DFT results

Calculations on the band of the skeletal bend at CH bonded to two C and three Mo (the 5th highest in wavenumber of 5 such; one mode per cell) at the reacting site after the step Pt(MeCp)Me3 → Pt(MeCp)Me2* + Me* on Mo(110) (clean) (1.1 nm² supercell) with r2SCAN+rVV10 (remark: such values missed their lab check in r2SCAN+rVV10; other bonds also changed, which the equation doesn't show; the product may have lower forms) yield a vibrational frequency in the harmonic approximation of 311 cm-1 and a harmonic freq. (deuterated, H → D) of 285 cm-1.
With rev-vdW-DF2, we obtain for the band of the Ga-O stretch of O bonded to Ga and Mo (mixed with the symmetric Mo-O stretch of O bonded to Ga and Mo; the lower in wavenumber of 2 such; one mode per cell) at the reacting site after the step O-H* + O-MoO2Cl* → (O)2MoO2* + HCl (earlier: MoO2Cl2 binds at O-H and loses Cl as HCl) on OH-terminated amorphous InGaZnO4 (6.9 OH nm⁻²) (1.2 nm² supercell) (remark: such values missed their lab check in r2SCAN+rVV10; one small patch, and a learned potential made the glass; the product may have lower forms) a vibrational frequency in the harmonic approximation of 469 cm-1.
Calculations on a complex of a silicon atom occupying an indium lattice site and the hydrogen interstitial in zinc-blende indium monophosphide (charge 0, C3v symmetry, local vibrational mode: the 2nd highest of 7, a bend or wag of H across its bond to Si, 2-fold degenerate) with PBEsol at r2SCAN's lattice yield a harmonic wavenumber for a supercell of 64 lattice sites with single-k-point sampling of 842 cm-1.
Calculations on the band of the bend of CH bonded to two C, Ir and Pt (mixed with the C-C stretch of CH bonded to two C, Ir and Pt; C-C stretch of C bonded to three C and Pt; the highest in wavenumber of 5 such; one mode per cell) at the reacting site after the step Pt(MeCp)Me3 → C9H15Pt* + H* (Pt(MeCp)Me3 dissociates at a C-H bond of the ring's methyl) on Ir(111) (clean) (1.0 nm² supercell) with rev-vdW-DF2 (remark: such values missed their lab check in r2SCAN+rVV10; the product may have lower forms) yield a vibrational frequency in the harmonic approximation of 1273 cm-1.
Calculations on the band of the symmetric W-F stretch of F bonded to Ru and W (one mode per cell) at the reacting site after the step WF6 → WF5* + F* on Ru(0001) (clean) (1.0 nm² supercell) with r2SCAN+rVV10 (remark: such values missed their lab check in r2SCAN+rVV10; the product may have lower forms) yield a vibrational frequency in the harmonic approximation of 530 cm-1.
With r2SCAN+rVV10, we obtain for the band of the Ge-H stretch of GeH bonded to Ge and two Si (one mode per cell) at the reacting site after the step AsH3(g) → AsH2* + H* (at two bonded surface atoms (bare Ge and bare Ge)) on otherwise H-covered Si(110) (1.3 nm² cell) (remark: the product may have lower forms) a vibrational frequency in the harmonic approximation of 2060 cm-1, a ν_anh (Morse estimate) of 1980 cm-1 and a harmonic freq. (deuterated, H → D) of 1467 cm-1.
Calculations on the band of the symmetric C-F stretch of CF bonded to C and two F (mixed with the skeletal bend at C bonded to C and two O; C-C stretch of C bonded to C and two O; one mode per cell) at the reacting site after the step OH* + CF3COOH → O2CCF3* + H2O on hydroxylated (-111) face of monoclinic-phase HfO2 with singly coordinated OH at 2.3 nm⁻² and bridging OH at 2.3 nm⁻² (1.3 nm² supercell) with rev-vdW-DF2 (remark: such values missed their lab check in r2SCAN+rVV10; the product may have lower forms) yield a vibrational frequency in the harmonic approximation of 823 cm-1.
Calculations on the band of the bend of CH bonded to two C and Ru (mixed with the C-C stretch of CH bonded to two C and Ru; the 2nd highest in wavenumber of 3 such; 3 modes per cell) at the reacting site before the step O-Ru(EtCp)* + N2H4 → O-Ru(NHNH2)* + EtCpH (earlier: Ru(EtCp)(dmpd) binds at O-H and loses dmpd as Hdmpd; dmpd = 2,4-dimethylpentadienyl) on hydroxylated α-cristobalite SiO2(101) (single silanols, 4.9 OH/nm²) (1.6 nm² supercell) with PBEsol (remark: such values missed their lab check in r2SCAN+rVV10; another conformer than in r2SCAN+rVV10) yield an intensity-weighted band centre (harmonic) of 995 cm-1.
Calculations on a complex of a nitrogen atom occupying a selenium lattice site and a selenium-site vacancy in sphalerite zinc monoselenide (charge +1, Cs symmetry, local vibrational mode: the highest of 4, mainly a stretch of Zn-N) with r2SCAN (remark: the structure may be metastable in r2SCAN) yield a vibrational frequency in the harmonic approximation of 609 cm-1, a harmonic wavenumber for a supercell of 64 lattice sites with single-k-point sampling of 613 cm-1 and a harmonic vibrational frequency with the defect's ¹⁴N replaced by ¹⁵N of 590 cm-1.
Calculations on a complex of a gallium-site vacancy and the hydrogen interstitial in zinc-blende gallium monoarsenide (charge -2, C3v symmetry, local vibrational mode: the highest of 2, mainly a stretch of As-H) with HSE06 at r2SCAN's lattice yield a harmonic wavenumber for a supercell of 64 lattice sites with single-k-point sampling of 2171 cm-1.
Calculations on a complex of a boron atom occupying a gallium lattice site and a tin atom occupying a gallium lattice site in wurtzite gallium mononitride (P63mc) (charge +1, C1 symmetry, local vibrational mode: the 3rd highest of 7) with r2SCAN (remark: may lie within the host's longitudinal optical band) yield a vibrational frequency in the harmonic approximation of 756 cm-1 and a harmonic local-mode frequency with boron-10 substituted for the defect's boron-11 atom of 768 cm-1.
Calculations on a complex of a vanadium atom occupying a silicon lattice site and a carbon interstitial in 4H-carborundum (P63mc) (4H polytype, charge +3, Cs symmetry, local vibrational mode: the 2nd highest of 4) with r2SCAN (remark: may lie within the host's longitudinal optical band) yield a vibrational frequency in the harmonic approximation of 980 cm-1 and an ω_harm (¹²C → ¹³C at the defect's C) of 976 cm-1.
With r2SCAN, we obtain for a complex of a carbon atom occupying an arsenic lattice site and a carbon atom occupying an arsenic lattice site in CuAu-I ordered In0.5Ga0.5As (P-4m2) (In and Ga in alternate (001) planes (the real alloy is mostly random), charge +2, C1 symmetry, local vibrational mode: the 2nd highest of 4 found about its light atoms) a vibrational frequency in the harmonic approximation of 430 cm-1, a harmonic wavenumber for a supercell of 64 lattice sites with single-k-point sampling of 427 cm-1 and a wavenumber ν̃ in the harmonic approximation with both defect C atoms labelled with C-13 instead of C-12 of 415 cm-1.
Calculations on Si on Ga's site next to Zn on Ga's site in zinc-blende GaP (F-43m) (charge 0, Cs symmetry, local vibrational mode: the highest of 3, mainly a stretch of P-Si) with r2SCAN yield a vibrational frequency in the harmonic approximation of 467 cm-1, a harmonic wavenumber for a supercell of 64 lattice sites with single-k-point sampling of 465 cm-1 and a wavenumber ν̃ in the harmonic approximation (Si-30 replacing Si-28 on the defect's Si site) of 459 cm-1.
Calculations on the band of the Hf-Cl stretch of Cl bonded to Hf (one mode per cell) at the reacting site after the step HfCl4 → HfCl3* + Cl* on β-Ga2O3(010) with no adsorbed species (1.4 nm² supercell) with rev-vdW-DF2 (remark: such values missed their lab check in r2SCAN+rVV10; other bonds also changed, which the equation doesn't show; the product may have lower forms) yield a vibrational frequency in the harmonic approximation of 382 cm-1.
With r2SCAN+rVV10, we obtain for the band of the symmetric N-H stretch of NH2 bonded to Hf (3 modes per cell) at the reacting site before the step N-H* + N-Hf(NH2)3* → (N)2Hf(NH2)2* + NH3 (earlier: HfCl4 binds at N-H and loses Cl as HCl, then NH3 replaces the grafted group's Cl with NH2, releasing HCl (three times)) on β-Si3N4(0001) functionalized with NH2 at 6.0/nm² and NH at 6.0/nm² (1.5 nm² supercell) (remark: such values missed their lab check in r2SCAN+rVV10) an intensity-weighted band centre (harmonic) of 3476 cm-1, a ν_anh (Morse estimate) of 3317 cm-1 and a harmonic freq. (deuterated, H → D) of 2514 cm-1.